[r2SCAN] nickeline (NiAs) in P63/mmc, #194, biaxially strained by +3% in the (10-10) plane (remark: without LO-TO splitting): top zone-centre optical mode = 248 cm-1
[PBEsol] Nb8Tl in I4/mmm, #139 (remark: without LO-TO splitting): top zone-centre optical mode = 237 cm-1
[SevenNet-0 (machine-learned potential)] Mn2IrRh2PtAl2 in P-4m2, #115 (remark: without LO-TO splitting): top zone-centre optical mode = 267 cm-1
[PET-OMat-S (machine-learned potential)] La3Ru2Sn3 in C2/m, #12 (remark: without LO-TO splitting): top zone-centre optical mode = 227 cm-1